DFT results

1. NpCuLi₂S₄ [P2/m]: r2SCAN meta-GGA states at Fermi level with spin-orbit coupling 0.18 per eV per atom
2. MnFeIrGe [Pmn21]: r2SCAN meta-GGA states at Fermi level with spin-orbit coupling 0.51 per eV per atom
3. SnCuPt₃ [C2/c]: r2SCAN meta-GGA states at Fermi level with spin-orbit coupling 0.38 per eV per atom
4. BaPt2Ga [P63/mmc]: r2SCAN meta-GGA states at Fermi level with spin-orbit coupling 0.42 per eV per atom
5. Au₂RhHf [Cmcm]: r2SCAN meta-GGA states at Fermi level with spin-orbit coupling 0.43 per eV per atom
6. Mo₅W₄Nb [P4/mmm]: r2SCAN meta-GGA states at Fermi level with spin-orbit coupling 0.50 per eV per atom
7. In₂PtLa [Cmcm]: r2SCAN meta-GGA states at Fermi level with spin-orbit coupling 0.54 per eV per atom
8. CuAgOTe [P4/nmm]: r2SCAN meta-GGA states at Fermi level with spin-orbit coupling 0.32 per eV per atom